First-principles data

Calculations on thallium(I) oxide (Tl2O) in P4_2/mnm, no. 136 with r2SCAN with spin-orbit coupling yield an E_inv (r2SCAN, negative for inverted bands) of 0.59 eV. Calculations on gallium germanium telluride (GaGeTe) in R-3m, no. 166 with r2SCAN with spin-orbit coupling yield an E_inv (r2SCAN, negative for inverted bands) of 0.48 eV. With r2SCAN with spin-orbit coupling, we obtain for PtTeICl in P21/m an E_inv (r2SCAN, negative for inverted bands) of 0.89 eV. Calculations on Ga1 Si1 Te1 in R-3m, no. 166 with r2SCAN with spin-orbit coupling yield an E_inv (r2SCAN, negative for inverted bands) of 1.19 eV. With r2SCAN with spin-orbit coupling, we obtain for I8 Pd1 Pt1 in Cmmm, no. 65 an E_inv (r2SCAN, negative for inverted bands) of -0.28 eV. Calculations on Na4 Pb1 Sb2 in R-3m, no. 166 with r2SCAN with spin-orbit coupling yield an E_inv (r2SCAN, negative for inverted bands) of 0.52 eV. With r2SCAN with spin-orbit coupling, we obtain for Sb2Te2S in R-3m an E_inv (r2SCAN, negative for inverted bands) of -0.13 eV. With r2SCAN with spin-orbit coupling, we obtain for Bi2 Pb2 Sr1 in R-3m, no. 166 an E_inv (r2SCAN, negative for inverted bands) of -0.85 eV. With r2SCAN with spin-orbit coupling, we obtain for B1 lanthanum phosphide an E_inv (r2SCAN, negative for inverted bands) of 0.26 eV. Calculations on K1 Sb2 in C2/m, no. 12 with r2SCAN with spin-orbit coupling yield an E_inv (r2SCAN, negative for inverted bands) of 1.26 eV. With r2SCAN with spin-orbit coupling, we obtain for cubic perovskite barium metaplumbate an E_inv (r2SCAN, negative for inverted bands) of -0.69 eV. With r2SCAN with spin-orbit coupling, we obtain for Bi2Po2Te in R-3m an E_inv (r2SCAN, negative for inverted bands) of -1.17 eV. Calculations on Au1 Hg1 P1 in F-43m, no. 216 with r2SCAN with spin-orbit coupling yield an E_inv (r2SCAN, negative for inverted bands) of -2.52 eV. With r2SCAN with spin-orbit coupling, we obtain for Ba2 Cl2 O2 Pd1 in I4/mmm, no. 139 an E_inv (r2SCAN, negative for inverted bands) of 0.18 eV. With r2SCAN with spin-orbit coupling, we obtain for SrZnSbF in P4/nmm an E_inv (r2SCAN, negative for inverted bands) of 0.35 eV. With r2SCAN with spin-orbit coupling, we obtain for Na2TlBi in Pmmn an E_inv (r2SCAN, negative for inverted bands) of 1.03 eV. With r2SCAN with spin-orbit coupling, we obtain for Ba1 Mg1 Sn1 in P4/nmm, no. 129 an E_inv (r2SCAN, negative for inverted bands) of -0.12 eV. Calculations on CaSnS2 in P4/mmm with r2SCAN with spin-orbit coupling yield an E_inv (r2SCAN, negative for inverted bands) of -0.34 eV. With r2SCAN with spin-orbit coupling, we obtain for Ag1 O1 Sb1 Th1 in P4/nmm, no. 129 an E_inv (r2SCAN, negative for inverted bands) of 0.15 eV. With r2SCAN with spin-orbit coupling, we obtain for Ba1 Na2 Pb1 in Pmmn, no. 59 an E_inv (r2SCAN, negative for inverted bands) of -0.03 eV. Calculations on KNa2Au3Bi2 in R-3m with r2SCAN with spin-orbit coupling yield an E_inv (r2SCAN, negative for inverted bands) of -0.36 eV. Calculations on BaPoO3 in Pnma with r2SCAN with spin-orbit coupling yield an E_inv (r2SCAN, negative for inverted bands) of -1.54 eV. Calculations on Cu1 O1 Sb1 Th1 in P4/nmm, no. 129 with r2SCAN with spin-orbit coupling yield an E_inv (r2SCAN, negative for inverted bands) of -0.29 eV. With r2SCAN with spin-orbit coupling, we obtain for LiPbP in P63/mmc an E_inv (r2SCAN, negative for inverted bands) of -0.67 eV. With r2SCAN with spin-orbit coupling, we obtain for Br6 Ir1 Tl1 in R-3, no. 148 an E_inv (r2SCAN, negative for inverted bands) of 0.01 eV. With r2SCAN with spin-orbit coupling, we obtain for As1 Te2 Tl1 in R-3m, no. 166 an E_inv (r2SCAN, negative for inverted bands) of 0.38 eV. Calculations on As1 Ge1 Mo1 in C2/m, no. 12 with r2SCAN with spin-orbit coupling yield an E_inv (r2SCAN, negative for inverted bands) of 0.13 eV. Calculations on Sn2 Te3 Tl2 in R-3m, no. 166 with r2SCAN with spin-orbit coupling yield an E_inv (r2SCAN, negative for inverted bands) of -0.03 eV. With r2SCAN with spin-orbit coupling, we obtain for AgIn2AsSe2 in R3m an E_inv (r2SCAN, negative for inverted bands) of -0.20 eV. With r2SCAN with spin-orbit coupling, we obtain for monteponite (cadmium oxide) an E_inv (r2SCAN, negative for inverted bands) of 1.44 eV. Calculations on Li2InAs in Fm-3m with r2SCAN with spin-orbit coupling yield an E_inv (r2SCAN, negative for inverted bands) of -1.01 eV. Calculations on Na2AgBi in Cmcm with r2SCAN with spin-orbit coupling yield an E_inv (r2SCAN, negative for inverted bands) of 0.74 eV.